First-principles data

compound & space group & system & theory & remark & result \\
\hline
Hf3MnN & Cmcm & neutral Mn vacancy, 30-atom cell & r2SCAN & - & mean outward relaxation of the nearest neighbours around the defect 0.029 Å; displacement d$_{max}$ of the most displaced host atom 0.121 Å \\
tetragonal CuRh$_{3}$Sc$_{4}$ & P4/mmm & neutral point defect Cu$_\text{Sc}$ (14-fold site), 32-site supercell & r2SCAN & - & mean outward relaxation of the nearest neighbours around the defect -0.078 Å; displacement d$_{max}$ of the most displaced host atom 0.244 Å \\
monoclinic Br$_{6}$CuMn & C2/m & neutral point defect V$_\text{Br}$ (site 2 of 2), 24-site supercell & rVV10 & - & mean outward relaxation of the nearest neighbours around the defect 0.190 Å; displacement d$_{max}$ of the most displaced host atom 0.276 Å \\
monoclinic CdNaS$_{3}$Sb & C2/c & neutral point defect V$_\text{Cd}$ (site 1 of 2), 24-site supercell & r2SCAN & - & mean outward relaxation of the nearest neighbours around the defect 0.416 Å; displacement d$_{max}$ of the most displaced host atom 0.496 Å \\
triclinic Ge$_{6}$Sn & P$\bar{1}$ & neutral point defect V$_\text{Ge}$ (site 4 of 6), 28-site supercell & PBEsol & doubtful: a label or description may not fit the structure that was computed & mean outward relaxation of the nearest neighbours around the defect -0.587 Å \\
hexagonal MgSSeZn & P6$_{3}$mc & neutral point defect V$_\text{S}$, 32-site supercell & r2SCAN & - & mean outward relaxation of the nearest neighbours around the defect -0.258 Å; displacement d$_{max}$ of the most displaced host atom 0.667 Å \\
monoclinic AlNaSe$_{2}$ & C2/m & neutral point defect V$_\text{Na}$, 48-site supercell & r2SCAN & - & mean outward relaxation of the nearest neighbours around the defect 0.031 Å; displacement d$_{max}$ of the most displaced host atom 0.239 Å \\
tetragonal Al$_{4}$Ni$_{3}$Pt & I4/mmm & neutral point defect V$_\text{Ni}$ (next to 8 Al, 5 Ni and 1 Pt), 32-site supercell & r2SCAN & - & mean outward relaxation of the nearest neighbours around the defect -0.023 Å; displacement d$_{max}$ of the most displaced host atom 0.077 Å \\
tetragonal Ba$_{8}$Bi$_{5}$Te & I$\bar{4}$ & neutral point defect Te$_\text{Bi}$ (site 2 of 2), 28-site supercell & r2SCAN & - & mean outward relaxation of the nearest neighbours around the defect 0.029 Å; displacement d$_{max}$ of the most displaced host atom 0.061 Å \\
monoclinic BiIn$_{2}$SbTe$_{6}$ & Cm & neutral point defect Te$_\text{In}$ (site 2 of 2), 30-site supercell & r2SCAN+D3(BJ) & - & mean outward relaxation of the nearest neighbours around the defect 0.046 Å; displacement d$_{max}$ of the most displaced host atom 0.129 Å \\
rhombohedral CrCsTe$_{2}$ & R$\bar{3}$m & neutral point defect Te$_\text{Cr}$, 28-site supercell & r2SCAN & - & mean outward relaxation of the nearest neighbours around the defect 0.218 Å; displacement d$_{max}$ of the most displaced host atom 0.227 Å \\
trigonal AsCNTi$_{3}$ & P$\bar{3}$m1 & neutral point defect N$_\text{As}$, 48-site supercell & r2SCAN & - & mean outward relaxation of the nearest neighbours around the defect -0.092 Å; displacement d$_{max}$ of the most displaced host atom 0.171 Å \\
tetragonal AgAl$_{4}$CoNi$_{2}$ & P4/mmm & neutral point defect V$_\text{Co}$, 32-site supercell & r2SCAN & - & mean outward relaxation of the nearest neighbours around the defect -0.065 Å; displacement d$_{max}$ of the most displaced host atom 0.066 Å \\
rhombohedral HfIn$_{2}$MgO$_{6}$ & R3 & neutral point defect In$_\text{Hf}$, 40-site supercell & r2SCAN & - & mean outward relaxation of the nearest neighbours around the defect 0.067 Å; displacement d$_{max}$ of the most displaced host atom 0.090 Å \\
rhombohedral O$_{6}$ScTi$_{2}$V & R3 & neutral point defect v$_\text{Ti}$ (site 2 of 2), 40-site supercell & r2SCAN & - & mean outward relaxation of the nearest neighbours around the defect 0.205 Å; displacement d$_{max}$ of the most displaced host atom 0.323 Å \\
HfSnPtS6 & P3m1 & neutral Hf-on-Sn antisite, 36-atom cell & r2SCAN+D3(BJ) & - & mean outward relaxation of the nearest neighbours around the defect -0.004 Å; displacement d$_{max}$ of the most displaced host atom 0.016 Å \\